Simulation summary

DFT (r2SCAN) run on an O vacancy in amorphous In-Ga-Zn oxide (In:Ga:Zn = 2:1:2), 161-atom sample no. 7 (remark: a learned potential made the glass; not checked against measurements; the RPA puts such levels lower in energy; corrected for the glass's own relaxation) finished: E_C − ε(+2/0) with each charge state at its lowest-energy site = -0.37 eV
HSE06 (relaxed in HSE06) run on self-trapped holes (a peroxide at charge +2) in amorphous InGaZnO4 (cooled at 270 K/ps), mean over sites at the top of the valence band (remark: a learned potential made the glass; not checked against measurements, and a related check on crystals missed) finished: (2+/0) level's depth below the conduction band minimum = 1.79 eV, (+/0) level's depth below the conduction band minimum = 1.96 eV, (2+/0) level relative to the valence band maximum = 0.74 eV, (+/0) level relative to the valence band maximum = 0.63 eV
DFT (r2SCAN) run on interstitial O in amorphous In-Ga-Zn oxide (In:Ga:Zn = 3:2:1), at a site where it rests at charge 0 as a peroxide ion, with O bonded to In at 2.15 Å, Zn at 2.17 Å, In at 2.55 Å, and O bonded to Ga at 1.88 Å, Zn at 2.19 Å (remark: a learned potential made the glass; not checked against measurements, and a related check on crystals missed; a single hole may be bound too weakly; one site in one model) finished: (0/-) level's depth below the conduction band minimum = 0.50 eV, (-/2-) level's depth below the conduction band minimum = 0.85 eV, (0/-) level relative to the valence band maximum = 0.82 eV, (-/2-) level relative to the valence band maximum = 0.47 eV
HSE06 (relaxed in HSE06) run on O-site N in amorphous In-Zn mixed oxide ([In]:[Zn] = 1:3), on a fourfold-coordinated O site with Zn neighbors at 1.92, 1.96, 1.99 and 2.02 Å in the defect-free host (remark: a learned potential made the glass; not checked against measurements, and a related check on crystals missed; the RPA puts such levels lower in energy; one site in one model) finished: (+/-) level's depth below the conduction band minimum = 0.21 eV
DD-PBE0 run on substitutional N at the O site in a-InGaZnO with In:Ga:Zn = 1:1:4, O site originally coordinated by two Ga at 1.85 and 1.85 Å and one Zn at 1.92 Å (remark: a learned potential made the glass; not checked against measurements, and a related check on crystals missed; a single hole may be bound too weakly; one site in one model) finished: (+/0) level's depth below the conduction band minimum = 1.43 eV, (0/-) level's depth below the conduction band minimum = 1.19 eV, (+/0) level relative to the valence band maximum = 1.86 eV, (0/-) level relative to the valence band maximum = 2.11 eV
DD-PBE0 run on self-trapped holes (a peroxide at charge +2) in amorphous In-Ga-Zn oxide (In:Ga:Zn = 3:1:2), on atoms within a few Å of an O site at the top of the valence band, originally bonded to Zn at 1.96 Å, In at 2.05 Å, In at 2.07 Å (remark: a learned potential made the glass; not checked against measurements, and a related check on crystals missed; a single hole may be bound too weakly; one site in one model) finished: (2+/+) level's depth below the conduction band minimum = 1.46 eV, (+/0) level's depth below the conduction band minimum = 1.97 eV, (2+/+) level relative to the valence band maximum = 1.47 eV, (+/0) level relative to the valence band maximum = 0.97 eV
DFT (r2SCAN) run on N on O's site in amorphous In-Ga-Zn oxide (In:Ga:Zn = 1:3:2), at an O site originally bonded to Ga at 1.84 Å, Zn at 1.98 Å, Ga at 2.01 Å, Zn at 2.16 Å (remark: a learned potential made the glass; not checked against measurements, and a related check on crystals missed; a single hole may be bound too weakly; one site in one model) finished: (+/0) level's depth below the conduction band minimum = 0.62 eV, (0/-) level's depth below the conduction band minimum = 1.06 eV, (+/0) level relative to the valence band maximum = 1.09 eV, (0/-) level relative to the valence band maximum = 0.65 eV
hybrid DFT (HSE06) run on interstitial hydrogen in amorphous gallium zinc oxide (Ga:Zn = 2:1), structure 3, 168 atoms per cell (remark: a learned potential made the glass; not checked against measurements; the RPA puts such levels lower in energy) finished: level depth E_C − ε(+1/-1) with each charge at its own most stable site (charge -1 limited to the hydride form) = -0.36 eV, E_C − ε(+1/-1) with each charge state at its lowest-energy site = -0.21 eV
HISS run on F on O's site in amorphous In-Ga-Zn oxide (In:Ga:Zn = 1:1:2), at an O site originally bonded to Zn at 1.88 Å, Zn at 1.88 Å, In at 2.08 Å (remark: a learned potential made the glass; not checked against measurements; one site in one model; may include the glass's own relaxation; includes a lasting rearrangement of the glass) finished: (+/-) level's depth below the conduction band minimum = -0.34 eV
DFT (r2SCAN) run on F on O's site in amorphous Ga-Zn oxide (Ga:Zn = 1:1), at an O site originally bonded to Ga at 1.88 Å, Ga at 1.88 Å, Ga at 1.97 Å (remark: a learned potential made the glass; not checked against measurements; one site in one model) finished: (+/-) level's depth below the conduction band minimum = -0.33 eV
HISS run on O-site F in amorphous Ga-Zn mixed oxide ([Ga]:[Zn] = 5:1), at an O site with original Ga–O bonds of 1.90 and 1.92 Å and Zn–O bonds of 2.01 and 2.12 Å (remark: a learned potential made the glass; not checked against measurements; one site in one model) finished: (+/-) level's depth below the conduction band minimum = 0.22 eV
HSE06 (relaxed in HSE06) run on O-site N in amorphous In-Ga mixed oxide ([In]:[Ga] = 1:2), at the oxygen site whose three bonds to gallium measured 1.87, 1.88 and 2.04 Å before defect formation (remark: a learned potential made the glass; not checked against measurements, and a related check on crystals missed; the RPA puts such levels lower in energy; one site in one model) finished: (+/-) level's depth below the conduction band minimum = 0.86 eV
DFT (r2SCAN) run on interstitial O in amorphous In-Ga-Zn oxide (In:Ga:Zn = 2:1:1), at a site where it rests at charge 0 as a peroxide ion, with O bonded to Ga at 1.87 Å, In at 2.22 Å, and O bonded to Zn at 2.12 Å, In at 2.13 Å, In at 2.50 Å (remark: a learned potential made the glass; not checked against measurements, and a related check on crystals missed; a single hole may be bound too weakly; one site in one model; includes a lasting rearrangement of the glass) finished: (0/-) level's depth below the conduction band minimum = 0.69 eV, (-/2-) level's depth below the conduction band minimum = 0.99 eV, (0/-) level relative to the valence band maximum = 0.70 eV, (-/2-) level relative to the valence band maximum = 0.39 eV
HSE06 (relaxed in HSE06) run on N on O's site in amorphous In-Ga-Zn oxide (In:Ga:Zn = 10:1:1), at an O site originally bonded to Ga at 1.87 Å, In at 2.19 Å, In at 2.31 Å (remark: a learned potential made the glass; not checked against measurements, and a related check on crystals missed; the RPA puts such levels lower in energy; one site in one model) finished: (+/-) level's depth below the conduction band minimum = 0.39 eV
hybrid DFT (HSE06) run on (O2)_i in amorphous In–Ga–Zn–O (In:Ga:Zn = 1:2:1), averaged over sites lining the voids (remark: a learned potential made the glass; not checked against measurements, and a related check on crystals missed) finished: (0/2-) level's depth below the conduction band minimum = 0.67 eV, (0/-) level's depth below the conduction band minimum = 0.83 eV, (-/2-) level's depth below the conduction band minimum = 0.51 eV
DFT (r2SCAN) run on substitutional N at the O site in a-InGaZnO with In:Ga:Zn = 4:2:3, O site, original bond lengths 1.83 Å (Ga), 2.03 Å (Zn), 2.18 Å (In) (remark: a learned potential made the glass; not checked against measurements, and a related check on crystals missed; a single hole may be bound too weakly; one site in one model) finished: (+/0) level's depth below the conduction band minimum = 0.59 eV, (0/-) level's depth below the conduction band minimum = 0.15 eV, (+/0) level relative to the valence band maximum = 0.43 eV, (0/-) level relative to the valence band maximum = 0.86 eV